First-principles data

Sn2CdAu (P-6m2, hexagonal) | SevenNet-l3i5 (machine-learned potential) | volume: 25.6 Å³/atom
Ru2ThSi2 (I4/mmm, tetragonal) | PET-OMat-S (machine-learned potential) | lowest zone-center optical phonon frequency (negative if imaginary): 103.5 cm-1
MnTe (Cmcm) | HSEsol | magnetization M: 0.00 μB per atom
Zn2AsBr (R3m, rhombohedral), [0001]–[1-100] shear strain: +0.75% | HSE06 | computed band-gap energy: 0.29 eV